According to r2SCAN, a Zn atom (bonded to 4 O; 2.34 Å from the defect) at interstitial H (charge +1; as a hydroxyl; nearest metals Zn at 2.3 Å, Zn at 2.4 Å, Ga at 2.6 Å, Zn at 2.7 Å and Zn at 3.1 Å) in non-crystalline Ga-Zn oxide of metal composition Ga:Zn = 1:2 (remark: not checked against measurements; a learned potential made the glass; includes a lasting rearrangement of the glass; without the cell's charged background, about 0.2 eV higher per unit of positive charge; with the core hole its sign may differ) has an initial-state Zn 1s binding energy relative to the average for zinc in the defect-free film of -0.36 eV and an initial-state Zn 1s core-level shift (CLS) from the same atom's binding energy in the pristine structure of -0.17 eV.

According to r2SCAN, a Zn atom (bonded to 4 O; 3.51 Å from the defect) at an O vacancy holding two H (charge +2; as one H on metal and a hydroxyl; the missing O was bonded to 2 Ga and 2 Zn; nearest metals Ga at 1.7 Å, Ga at 2.3 Å, Zn at 2.4 Å, Zn at 2.5 Å and Ga at 3.5 Å) in non-crystalline Ga-Zn oxide of metal composition Ga:Zn = 2:1 (remark: not checked against measurements; a learned potential made the glass; without the cell's charged background, about 0.2 eV higher per unit of positive charge; with the core hole its sign may differ) has an initial-state Zn 1s binding energy relative to the average for zinc in the defect-free film of -0.14 eV and an initial-state Zn 1s core-level shift (CLS) from the same atom's binding energy in the pristine structure of -0.04 eV.

At the r2SCAN level, a Zn atom (bonded to 4 O; 3.92 Å from the defect) at interstitial H (charge -1; as H on metal; nearest metals Zn at 1.6 Å, Zn at 1.7 Å, In at 2.9 Å, In at 2.9 Å and Zn at 3.0 Å) in amorphous In-Ga-Zn oxide (In:Ga:Zn = 1:1:4) (remark: not checked against measurements; a learned potential made the glass; usually not the lowest form at this charge; without the cell's charged background, about 0.2 eV higher per unit of positive charge; with the core hole its sign may differ) shows an initial-state Zn 1s binding energy relative to the average for zinc in the defect-free film of 0.01 eV and an initial-state Zn 1s core-level shift (CLS) from the same atom's binding energy in the pristine structure of 0.07 eV.

According to r2SCAN, a Zn atom (bonded to 4 O; 3.77 Å from the defect) at an O vacancy holding two H (charge +2; as one H on metal and a hydroxyl; the missing O was bonded to 2 In and 2 Zn; nearest metals In at 2.1 Å, Zn at 2.1 Å, Zn at 2.4 Å, In at 2.8 Å and Zn at 3.0 Å) in non-crystalline In-Zn oxide of metal composition In:Zn = 1:2 (remark: not checked against measurements; a learned potential made the glass; without the cell's charged background, about 0.2 eV higher per unit of positive charge; with the core hole its sign may differ) has an initial-state Zn 1s binding energy relative to the average for zinc in the defect-free film of -0.01 eV and an initial-state Zn 1s core-level shift (CLS) from the same atom's binding energy in the pristine structure of 0.19 eV.

According to r2SCAN, a Zn atom (bonded to 4 O and 1 H; to 4 O without the defect; 1.97 Å from the defect) at an O vacancy holding two H (charge 0; as two H on metals; the missing O was bonded to 1 In, 1 Ga and 2 Zn; nearest metals In at 2.1 Å, Zn at 2.1 Å, Zn at 2.1 Å, Ga at 2.5 Å and Zn at 3.4 Å) in non-crystalline In–Ga–Zn oxide with [In]:[Ga]:[Zn] = 1:1:2 (remark: not checked against measurements; a learned potential made the glass; with the core hole its sign may differ) has an initial-state Zn 1s binding energy relative to the average for zinc in the defect-free film of 0.35 eV and an initial-state Zn 1s core-level shift (CLS) from the same atom's binding energy in the pristine structure of 0.52 eV.

At the r2SCAN level, a Zn atom (bonded to 4 O; 3.74 Å from the defect) at an O vacancy with one H 2.6 Å away (charge -1; as H on metal; the missing O was bonded to 2 In and 1 Zn; the metals nearest to the vacant site are In at 1.5 Å, In at 1.9 Å, Zn at 3.3 Å, Zn at 3.4 Å and Zn at 3.5 Å) in InGaZnO4 (amorphous, low density, 5.53 g/cm³) (remark: not checked against measurements; a learned potential made the glass; the structure isn't a minimum in HSE06; metals trap two of the electrons, and in HSE06 such forms are almost never as stable as charge +1; without the cell's charged background, about 0.2 eV higher per unit of positive charge; with the core hole its sign may differ) shows an initial-state Zn 1s binding energy relative to the average for zinc in the defect-free film of 0.02 eV and an initial-state Zn 1s core-level shift (CLS) from the same atom's binding energy in the pristine structure of -0.35 eV.

According to r2SCAN, a Zn atom (bonded to 4 O; 3.40 Å from the defect) at an O vacancy (charge +2; the missing O was bonded to 4 Zn; nearest metals Zn at 2.1 Å, Zn at 2.4 Å, Zn at 2.6 Å, Zn at 3.0 Å and Ga at 3.2 Å) in non-crystalline Ga-Zn oxide of metal composition Ga:Zn = 1:5 (remark: not checked against measurements; a learned potential made the glass; includes a lasting rearrangement of the glass; without the cell's charged background, about 0.2 eV higher per unit of positive charge; with the core hole its sign may differ) has an initial-state Zn 1s binding energy relative to the average for zinc in the defect-free film of 0.42 eV and an initial-state Zn 1s core-level shift (CLS) from the same atom's binding energy in the pristine structure of 0.20 eV.

At the r2SCAN level, a Zn atom (bonded to 3 O; to 4 O without the defect; 3.99 Å from the defect) at an O vacancy (charge +2; the missing O was bonded to 2 Ga and 1 Zn; nearest metals Ga at 1.7 Å, Ga at 2.0 Å, Zn at 2.3 Å, Ga at 2.6 Å and Ga at 2.7 Å) in non-crystalline Ga-Zn oxide of metal composition Ga:Zn = 1:1 (remark: not checked against measurements; a learned potential made the glass; without the cell's charged background, about 0.2 eV higher per unit of positive charge; with the core hole its sign may differ) shows an initial-state Zn 1s binding energy relative to the average for zinc in the defect-free film of 0.64 eV and an initial-state Zn 1s core-level shift (CLS) from the same atom's binding energy in the pristine structure of 0.46 eV.

According to r2SCAN, a Zn atom (bonded to 5 O; 3.86 Å from the defect) at an O vacancy holding one H (charge +1; as H on metal; the missing O was bonded to 3 Ga; nearest metals Ga at 1.7 Å, Ga at 2.7 Å, Ga at 2.8 Å, Ga at 3.1 Å and Ga at 3.4 Å) in amorphous Ga-Zn oxide (Ga:Zn = 5:1) (remark: not checked against measurements; a learned potential made the glass; without the cell's charged background, about 0.2 eV higher per unit of positive charge; with the core hole its sign may differ) has an initial-state Zn 1s binding energy relative to the average for zinc in the defect-free film of -0.31 eV and an initial-state Zn 1s core-level shift (CLS) from the same atom's binding energy in the pristine structure of -0.18 eV.

According to r2SCAN, a Zn atom (bonded to 5 O; 3.11 Å from the defect) at interstitial H (charge +1; as a hydroxyl; nearest metals In at 2.5 Å, In at 2.6 Å, Zn at 2.6 Å, In at 2.7 Å and Zn at 2.7 Å) in non-crystalline In–Ga–Zn oxide with [In]:[Ga]:[Zn] = 5:1:3 (remark: not checked against measurements; a learned potential made the glass; without the cell's charged background, about 0.2 eV higher per unit of positive charge; with the core hole its sign may differ) has an initial-state Zn 1s binding energy relative to the average for zinc in the defect-free film of 0.10 eV and an initial-state Zn 1s core-level shift (CLS) from the same atom's binding energy in the pristine structure of 0.09 eV.

According to r2SCAN, a Zn atom (bonded to 4 O; 3.39 Å from the defect) at interstitial H (charge -1; as H on metal; nearest metals In at 1.8 Å, Zn at 2.4 Å, Zn at 2.5 Å, In at 2.8 Å and Zn at 3.0 Å) in amorphous In-Ga-Zn oxide (In:Ga:Zn = 2:1:3) (remark: not checked against measurements; a learned potential made the glass; usually not the lowest form at this charge; without the cell's charged background, about 0.2 eV higher per unit of positive charge; with the core hole its sign may differ) has an initial-state Zn 1s binding energy relative to the average for zinc in the defect-free film of 0.03 eV and an initial-state Zn 1s core-level shift (CLS) from the same atom's binding energy in the pristine structure of 0.18 eV.

According to r2SCAN, a Zn atom (bonded to 3 O; to 4 O without the defect; 2.31 Å from the defect) at an O vacancy (charge 0; the missing O was bonded to 2 In and 1 Zn; nearest metals In at 1.9 Å, Zn at 2.3 Å, Zn at 2.6 Å, In at 2.7 Å and Zn at 3.2 Å) in non-crystalline In–Ga–Zn oxide with [In]:[Ga]:[Zn] = 2:1:2 (remark: not checked against measurements; a learned potential made the glass; it may ionize in a larger cell; with the core hole its sign may differ) has an initial-state Zn 1s binding energy relative to the average for zinc in the defect-free film of 0.21 eV and an initial-state Zn 1s core-level shift (CLS) from the same atom's binding energy in the pristine structure of 0.28 eV.

At the r2SCAN level, a Zn atom (bonded to 5 O; 3.60 Å from the defect) at an O vacancy holding one H (charge +1; as H on metal; the missing O was bonded to 1 In and 2 Ga; nearest metals Ga at 1.6 Å, In at 2.5 Å, Ga at 2.8 Å, Ga at 2.8 Å and In at 3.2 Å) in non-crystalline In–Ga–Zn oxide with [In]:[Ga]:[Zn] = 2:3:1 (remark: not checked against measurements; a learned potential made the glass; includes a lasting rearrangement of the glass; without the cell's charged background, about 0.2 eV higher per unit of positive charge; with the core hole its sign may differ) shows an initial-state Zn 1s binding energy relative to the average for zinc in the defect-free film of 0.21 eV and an initial-state Zn 1s core-level shift (CLS) from the same atom's binding energy in the pristine structure of 0.09 eV.

At the r2SCAN level, a Zn atom (bonded to 4 O; to 5 O without the defect; 2.54 Å from the defect) at an O vacancy (charge 0; the missing O was bonded to 1 Ga and 3 Zn; nearest metals Ga at 1.4 Å, Zn at 1.7 Å, Zn at 1.8 Å, Zn at 2.5 Å and Zn at 3.5 Å) in non-crystalline In–Ga–Zn oxide with [In]:[Ga]:[Zn] = 1:3:6 (remark: not checked against measurements; a learned potential made the glass; with the core hole its sign may differ) shows an initial-state Zn 1s binding energy relative to the average for zinc in the defect-free film of 0.08 eV and an initial-state Zn 1s core-level shift (CLS) from the same atom's binding energy in the pristine structure of 0.19 eV.

At the r2SCAN level, a Zn atom (bonded to 5 O; 3.24 Å from the defect) at interstitial H (charge -1; as H on metal; nearest metals In at 1.8 Å, Ga at 2.2 Å, Zn at 2.6 Å, Zn at 2.7 Å and Ga at 2.9 Å) in non-crystalline In–Ga–Zn oxide with [In]:[Ga]:[Zn] = 5:1:6 (remark: not checked against measurements; a learned potential made the glass; usually not the lowest form at this charge; without the cell's charged background, about 0.2 eV higher per unit of positive charge; with the core hole its sign may differ) shows an initial-state Zn 1s binding energy relative to the average for zinc in the defect-free film of 0.10 eV and an initial-state Zn 1s core-level shift (CLS) from the same atom's binding energy in the pristine structure of -0.02 eV.

According to r2SCAN, a Zn atom (bonded to 5 O and 1 H; to 6 O without the defect; 1.98 Å from the defect) at interstitial H (charge -1; as H on metal; nearest metals In at 1.8 Å, Zn at 2.0 Å, Ga at 2.7 Å, In at 2.8 Å and Zn at 2.9 Å) in amorphous In-Ga-Zn oxide (In:Ga:Zn = 3:1:2) (remark: not checked against measurements; a learned potential made the glass; usually not the lowest form at this charge; includes a lasting rearrangement of the glass; without the cell's charged background, about 0.2 eV higher per unit of positive charge; with the core hole its sign may differ) has an initial-state Zn 1s binding energy relative to the average for zinc in the defect-free film of 0.16 eV and an initial-state Zn 1s core-level shift (CLS) from the same atom's binding energy in the pristine structure of 0.09 eV.